| compound | case | functional | remark | result |
|---|---|---|---|---|
| dried amorphous SiO₂ with 1.4 × 10¹⁴ free OH/cm² and strained, exposed surface Si | reaction B2H6 → B2H5* + H* (in which further bonds part too, opening one of the surface's Si-O bonds), 1.45 nm² supercell | r²SCAN+rVV10 | this method missed its lab check on barriers; one patch of a glass that a learned potential made; the slab has a lower form | activation barrier (from the adsorbed state) 0.56 eV; transition-state energy (relative to the separated reactants) 0.17 eV |
| mono-H-terminated Si(111), one H per top-layer Si | etch step (*Si)Si(OH)3 + H2O(g) → *SiH + Si(OH)4(g) (H2O breaking the last Si-Si back bond), 1.15 nm² surface cell | ωB97M-V//r²SCAN+rVV10 with a CCSD(T) cluster correction | r2SCAN+rVV10 missed its lab check on barriers; the reference surface relaxed to a lower form | activation barrier (from the adsorbed state) 1.51 eV; transition-state energy (relative to the separated reactants) 1.06 eV; reverse barrier (from the adsorbed products) 2.20 eV |